{"compound": "VSn4Te10", "space_group": "#164", "system": "-3% uniaxial strain along [11-20], other dimensions held", "method": "PBEsol+DMFT", "calculated band gap [eV]": 0.0}
{"compound": "Nb3Al2", "space_group": "#127", "system": "at 20 GPa", "method": "r2SCAN", "calculated band gap [eV]": 0.0}
{"compound": "TaPt2Se3Te3", "space_group": "#8", "system": "at 8 GPa", "method": "r²SCAN+D3(BJ)", "calculated band gap [eV]": 0.0}
{"compound": "TaAl2", "space_group": "P6422", "system": "on the lattice of TaRu2", "method": "WC", "calculated band gap [eV]": 0.0}
{"compound": "TaZnPd6", "space_group": "#187", "method": "PBEsol", "calculated band gap [eV]": 0.0}
{"compound": "TaNbNi2Si2", "space_group": "Pmn21", "system": "at 16 GPa", "method": "r²SCAN+SOC", "calculated band gap [eV]": 0.0}
{"compound": "Mn2CAs2O2", "space_group": "#12", "method": "HSE06", "calculated band gap [eV]": 0.0}
{"compound": "Cr3Ge", "space_group": "Pm-3n", "system": "-4.5% biaxial strain in the (111) plane", "method": "LDA", "calculated band gap [eV]": 0.0, "measured": "unstrained Cr3Ge (A15, Pm-3n): band gap = 0 eV (a metal, no gap)"}
{"compound": "TiCuNiGa", "space_group": "#216", "method": "LAK", "calculated band gap [eV]": 0.0}
{"compound": "Bi2PbO5", "space_group": "#36", "system": "on the lattice of Bi2GeO5", "method": "r2SCAN", "calculated band gap [eV]": 0.7}
{"compound": "ScPS2Se2", "space_group": "#1", "method": "GW (G₀W₀@r²SCAN)", "calculated band gap [eV]": 2.2}
{"compound": "selenium monosulfide (SeS)", "space_group": "#1", "system": "at 3 GPa", "method": "HSEsol", "calculated band gap [eV]": 1.9}
{"compound": "CoPtNi2Al4", "space_group": "#99", "method": "HSE03", "calculated band gap [eV]": 0.0}
{"compound": "Li8WSe3O16", "space_group": "#3", "method": "PBEsol", "calculated band gap [eV]": 2.3}
{"compound": "PbCd2SSe2", "space_group": "#8", "method": "DD-RSH-CAM", "calculated band gap [eV]": 2.7}
{"compound": "MnPd4Ni", "space_group": "#2", "method": "HSE06", "calculated band gap [eV]": 0.0}